Simulation summary

formula  case  method  remark  result
otherwise H-covered Si(111)  reaction Br* + H* → HBr(g) (recombinative desorption) at two neighbouring top atoms (Si-Br and Ge-H), 1.15 nm² cell  rev-vdW-DF2//r2SCAN+rVV10  not checked against measurements; a state with two lone dangling bonds may have a lower, spin-polarized form  reaction energy (to the separated products) 2.94 eV; reaction energy (to the adsorbed products, before desorption) 2.33 eV; desorption energy of the gaseous product 0.60 eV
TiN(100) (clean surface)  reaction [C2H6N]* + Ru(dmbd)(CO)3 → [C2H6N]Ru(dmbd)(CO)2* + CO (Ru(dmbd)(CO)3 = tricarbonyl(2,3-dimethylbutadiene)ruthenium) at a full inhibitor layer of bis(dimethylamino)dimethylsilane (bound by SiMe2(NMe2)2 → SiC4H12N* + C2H6N*; 1.1 per nm²), 1.78 nm² cell  optB88-vdW//r2SCAN+rVV10  not checked against measurements; its electronic state is in doubt  reaction energy (from the separated reactants to the adsorbed products) 0.46 eV
the reaction CH2CO* → CH2* + CO* on Ir(111)  -  r2SCAN+rVV10//rev-vdW-DF2  not checked against measurements  reaction energy (each species adsorbed separately) -0.82 eV
reaction Ru(dmbd)* → Ru(CH3C(CH)C(CH2)CH3)* + H* on Ru(0001)  dmbd: 2,3-dimethylbutadiene  RPBE//rev-vdW-DF2  this method puts whole depositions too far uphill  reaction energy (each species adsorbed separately) 0.38 eV
step in which adsorbed Al(CH3)2Cl and adsorbed RuCl2(CO)3 react to give adsorbed Al(CH3)2Cl2 and adsorbed RuCl(CO)3 on Al-terminated RuAl(100)  -  optB88-vdW//rev-vdW-DF2  this method puts whole depositions too far uphill  reaction energy (each species adsorbed separately) -0.48 eV
amorphous SiOₓ with x = 1.5 (modelled as Si44O66)  reaction Si-O + H2O → Si-OH + H-O of one molecule with one Si-O bond, at one 1.64 Å bond picked as typical, with the attacked Si bonded to 4 O, and the leaving O to 2 Si at an angle of 124° to the bond  r2SCAN on r2SCAN+rVV10 geometries  the same calculation in r2SCAN+rVV10 missed its lab check on reaction energies; the glass is a bond-switching model  reaction energy (from the free gas and the empty glass, negative if favourable) 0.84 eV
BH2F* → BHF* + H* on Mo(110)  -  rev-vdW-DF2  not checked against measurements  reaction energy (each species adsorbed separately) -0.31 eV
cyclo[CH(SiI2)CHCHCHCH]* → C5H5* + SiI2* on the Si-terminated (011) surface of MnP-type RhSi (b < a < c)  -  optB88-vdW//rev-vdW-DF2  not checked against measurements  reaction energy (each species adsorbed separately) 0.63 eV